Calculated properties

At the DFT (PBEsol) level, Ni2CoAl3 (space group P3m1) shows a V/N of 12.4 Å^3/atom.